| formula | functional | remark | computed dielectric film band gap (Eg) [eV] |
|---|---|---|---|
| 4H-SiC/amorphous Ca0.5Si0.5O1.29N0.14 interface | dielectric-dependent PBE0 | a learned potential made the glass | 6.689 |
| amorphous AlTaO4 on InP | dielectric-dependent PBE0 | a learned potential made the glass; this method failed its lab check | 6.361 |
| amorphous Hf2Sc2O7 on GaP | dielectric-dependent PBE0 | a learned potential made the glass; this method failed its lab check | 6.079 |
| 4H-SiC/amorphous Sc0.9Ca0.1O1.45 interface | dielectric-dependent PBE0 | a learned potential made the glass | 6.071 |
| amorphous Si0.5Sm0.5O1.27N0.32 on GaN | dielectric-dependent PBE0 | a learned potential made the glass; 4f levels left out | 5.434 |
| GaN/amorphous Dy0.7Hf0.3O1.65 interface | dielectric-dependent PBE0 | a learned potential made the glass; 4f levels left out | 5.870 |
| GaN/amorphous Ti0.6Pr0.4O1.8 interface | dielectric-dependent PBE0 | a learned potential made the glass; 4f levels left out | 5.141 |
| Ge/amorphous Mg0.7In0.3O1.15 interface | dielectric-dependent PBE0 | a learned potential made the glass; this method failed its lab check | 4.047 |
| monolayer WSe2/amorphous Lu2O3 interface | dielectric-dependent PBE0 | a learned potential made the glass; this method failed its lab check | 5.494 |
| amorphous Nb0.6Ga0.4O2.1 on 4H-SiC | dielectric-dependent PBE0 | a learned potential made the glass | 5.553 |
| GaN/amorphous Sc0.6Si0.4O1.7 interface | dielectric-dependent PBE0 | a learned potential made the glass | 7.043 |
| 4H-SiC/amorphous Zr0.7Mg0.3O1.7 interface | dielectric-dependent PBE0 | a learned potential made the glass | 5.718 |
| GaN/amorphous Tb0.7P0.3O1.1N0.47 interface | dielectric-dependent PBE0 | a learned potential made the glass; 4f levels left out | 4.780 |
| GaN/amorphous Al2Be2O5 interface | dielectric-dependent PBE0 | a learned potential made the glass | 7.666 |
| amorphous NbScO4 on GaN | dielectric-dependent PBE0 | a learned potential made the glass | 5.532 |
| Si/amorphous Ti0.7Be0.3O1.7 interface | dielectric-dependent PBE0 | a learned potential made the glass; this method failed its lab check | 4.787 |